DFT results

compound	space group	case	functional	mean bond length at the Pt site for 7-fold coordination [Å]	mean bond length at the Pd site for 7-fold coordination [Å]
Zr2PdPtSi4	Pm	1/1 superlattice	PBEsol	2.567	2.562